{"formula": "Cl-doped 2H-MoS2 (P63/mmc, 6.25% of S sites substituted, 2.3×10²¹ cm⁻³)", "case": "bulk layered crystal, periodic array of neutral dopants, at the undoped r2SCAN+rVV10 lattice, site symmetry 3m, no spin-orbit coupling", "xc": "TASK on r2SCAN+rVV10 geometries", "remark": "not checked against measurements; the band edge that is followed isn't the host's outermost in this method", "calculated bandgap of the undoped material [eV]": 1.225}
{"formula": "Zr-substituted 2H-MoS2 (P63/mmc, 2% of Mo replaced, N_Zr = 3.7×10²⁰ cm⁻³)", "case": "bulk layered crystal, periodic array of neutral dopants, at the undoped r2SCAN+rVV10 lattice, no spin-orbit coupling", "xc": "r2SCAN on r2SCAN+rVV10 geometries", "remark": "not checked against measurements", "calculated bandgap of the undoped material [eV]": 1.030}
{"formula": "AlN:Te (P63mc, [Te] = 1.3×10²¹ cm⁻³, 2.78% of N sites)", "case": "periodic array of neutral dopants, at the undoped r2SCAN lattice, site symmetry m, no spin-orbit coupling", "xc": "r2SCAN meta-GGA", "remark": "not checked against measurements", "calculated bandgap of the undoped material [eV]": 4.882, "calculated minimum filled-to-empty band gap E_gap of the doped material across the Brillouin-zone sampling points [eV]": 1.004}
{"formula": "wurtzite CdSe (P63mc) with Cl on 1.39% of the Se sites (2.4×10²⁰ cm⁻³)", "case": "periodic array of neutral dopants, at the undoped r2SCAN+rVV10 lattice, no spin-orbit coupling", "xc": "LAK on r2SCAN geometries", "remark": "not checked against measurements", "calculated bandgap of the undoped material [eV]": 1.469}
{"formula": "Zn2SnO4 (P4122) with Ta on 25% of the Sn sites (3.1×10²¹ cm⁻³)", "case": "periodic array of neutral dopants, at the undoped r2SCAN lattice, no spin-orbit coupling", "xc": "HSE06 on r2SCAN geometries", "remark": "not checked against measurements", "calculated bandgap of the undoped material [eV]": 3.228}
{"formula": "ZnO:Ta (P63mc, [Ta] = 2.6×10²¹ cm⁻³, 6.25% of Zn sites)", "case": "periodic array of neutral dopants, at the undoped r2SCAN lattice, site symmetry 1, no spin-orbit coupling", "xc": "HSE06 on r2SCAN geometries", "remark": "not checked against measurements", "calculated bandgap of the undoped material [eV]": 2.514}
{"formula": "Ge-substituted 2H-MoTe2 (P63/mmc, 2.08% of Te replaced, N_Ge = 5.4×10²⁰ cm⁻³)", "case": "bulk layered crystal, periodic array of neutral dopants, at the undoped r2SCAN+rVV10 lattice, no spin-orbit coupling", "xc": "TASK on r2SCAN+rVV10 geometries", "remark": "not checked against measurements", "calculated bandgap of the undoped material [eV]": 1.085, "calculated minimum filled-to-empty band gap E_gap of the doped material across the Brillouin-zone sampling points [eV]": 1.075}
{"formula": "heavily beryllium-doped BP (F-43m, 1.3×10²¹ dopant atoms/cm³ on 3.12% of the boron sites)", "case": "periodic array of neutral dopants, at the undoped r2SCAN lattice, no spin-orbit coupling", "xc": "LAK on r2SCAN geometries", "remark": "not checked against measurements", "calculated bandgap of the undoped material [eV]": 1.767}
{"formula": "hafnium-doped In2O3 (Ia-3) containing 4.8×10²⁰ cm⁻³ of substitutional Hf_In (1.56% of that sublattice)", "case": "periodic array of neutral dopants, site beside 6 O, at the undoped r2SCAN lattice, site symmetry 2, no spin-orbit coupling", "xc": "TASK on r2SCAN geometries", "remark": "not checked against measurements", "calculated bandgap of the undoped material [eV]": 2.666}
{"formula": "cubic BN (F-43m) with a 3.12% Ge fraction on the N sublattice (2.7×10²¹ cm⁻³)", "case": "periodic array of neutral dopants, at the undoped r2SCAN lattice, site symmetry 3m, no spin-orbit coupling", "xc": "TASK on r2SCAN geometries", "remark": "not checked against measurements", "calculated bandgap of the undoped material [eV]": 5.444}
{"formula": "P4̅m2 InAlP2 with O at 3.4×10²⁰ cm⁻³ on 1.56% of P sites", "case": "ordered alloy, periodic array of neutral dopants, at the undoped r2SCAN lattice, no spin-orbit coupling", "xc": "LAK on r2SCAN geometries", "remark": "not checked against measurements", "calculated bandgap of the undoped material [eV]": 2.325}
{"formula": "AlN:Sn (P63mc, [Sn] = 1.3×10²¹ cm⁻³, 2.78% of Al sites)", "case": "periodic array of neutral dopants, at the undoped r2SCAN lattice, no spin-orbit coupling", "xc": "LAK on r2SCAN geometries", "remark": "not checked against measurements", "calculated bandgap of the undoped material [eV]": 5.365, "calculated minimum filled-to-empty band gap E_gap of the doped material across the Brillouin-zone sampling points [eV]": 0.831}
{"formula": "ZnSe (F-43m) with Na replacing 3.12% of the Zn atoms (6.9×10²⁰ cm⁻³)", "case": "periodic array of neutral dopants, at the undoped r2SCAN lattice, no spin-orbit coupling", "xc": "LAK on r2SCAN geometries", "remark": "not checked against measurements", "calculated bandgap of the undoped material [eV]": 2.323}
{"formula": "P-4m2 phase of GaAlAs2 with cadmium substituted for 3.12% of its aluminum atoms (3.4×10²⁰ dopants per cm³)", "case": "ordered alloy, periodic array of neutral dopants, at the undoped r2SCAN lattice, no spin-orbit coupling", "xc": "r2SCAN meta-GGA", "remark": "not checked against measurements", "calculated bandgap of the undoped material [eV]": 1.448}
{"formula": "cubic BN (F-43m) with a 3.12% C fraction on the B sublattice (2.7×10²¹ cm⁻³)", "case": "periodic array of neutral dopants, at the undoped r2SCAN lattice, site symmetry 3m, no spin-orbit coupling", "xc": "LAK on r2SCAN geometries", "remark": "not checked against measurements", "calculated bandgap of the undoped material [eV]": 5.528, "calculated minimum filled-to-empty band gap E_gap of the doped material across the Brillouin-zone sampling points [eV]": 1.338}
{"formula": "4H-SiC (P63mc) with Ti on 2.78% of the Si sites (1.3×10²¹ cm⁻³)", "case": "periodic array of neutral dopants, site beside 4 C (quasi-cubic), at the undoped r2SCAN lattice, site symmetry 3m, no spin-orbit coupling", "xc": "HSE06 on r2SCAN geometries", "remark": "not checked against measurements", "calculated bandgap of the undoped material [eV]": 3.137}
{"formula": "cubic BN (F-43m) with a 6.25% Ge fraction on the B sublattice (5.3×10²¹ cm⁻³)", "case": "periodic array of neutral dopants, at the undoped r2SCAN lattice, no spin-orbit coupling", "xc": "TASK on r2SCAN geometries", "remark": "not checked against measurements", "calculated bandgap of the undoped material [eV]": 5.445}
{"formula": "cubic BN (F-43m) with a 3.12% C fraction on the N sublattice (2.7×10²¹ cm⁻³)", "case": "periodic array of neutral dopants, at the undoped r2SCAN lattice, site symmetry -43m, no spin-orbit coupling", "xc": "HSE06 on r2SCAN geometries", "remark": "not checked against measurements", "calculated bandgap of the undoped material [eV]": 5.785}
{"formula": "ZnO (space group P6_3mc) doped with 5.9×10²⁰ cm⁻³ of Mn replacing 1.39% of the Zn atoms", "case": "periodic array of neutral dopants, at the undoped r2SCAN lattice, no spin-orbit coupling", "xc": "r2SCAN meta-GGA", "remark": "not checked against measurements", "calculated bandgap of the undoped material [eV]": 1.232}
{"formula": "cubic SrTiO3 (Pm-3m) with a 6.25% Sb fraction on the Ti sublattice (1.0×10²¹ cm⁻³)", "case": "periodic array of neutral dopants, at the undoped r2SCAN lattice, no spin-orbit coupling", "xc": "r2SCAN meta-GGA", "remark": "not checked against measurements", "calculated bandgap of the undoped material [eV]": 2.279}
{"formula": "γ-InSe (R3m) doped with Si on 3.12% of the In sites (5.3×10²⁰ cm⁻³)", "case": "bulk layered crystal, periodic array of neutral dopants, site beside 3 Se and 1 In (in its layer's upper half, along z), at the undoped r2SCAN+rVV10 lattice, site symmetry 3m, no spin-orbit coupling", "xc": "HSE06 on r2SCAN+rVV10 geometries", "remark": "not checked against measurements", "calculated bandgap of the undoped material [eV]": 1.118}
{"formula": "P-4m2 phase of GaAlAs2 with carbon substituted for 6.25% of its aluminum atoms (6.8×10²⁰ dopants per cm³)", "case": "ordered alloy, periodic array of neutral dopants, at the undoped r2SCAN lattice, no spin-orbit coupling", "xc": "TASK on r2SCAN geometries", "remark": "not checked against measurements", "calculated bandgap of the undoped material [eV]": 1.996}
{"formula": "rutile GeO2 (P42/mnm) with Mo on 4.17% of the Ge sites (1.5×10²¹ cm⁻³)", "case": "periodic array of neutral dopants, at the undoped r2SCAN lattice, no spin-orbit coupling", "xc": "HSE06 on r2SCAN geometries", "remark": "not checked against measurements", "calculated bandgap of the undoped material [eV]": 3.720}
{"formula": "O-substituted 4H-SiC (P63mc, 6.25% of C atoms replaced, dopant density 3.0×10²¹ cm⁻³)", "case": "periodic array of neutral dopants, site beside 4 Si (hexagonal), at the undoped r2SCAN lattice, site symmetry m, no spin-orbit coupling", "xc": "HSE06 on r2SCAN geometries", "remark": "not checked against measurements", "calculated bandgap of the undoped material [eV]": 3.137}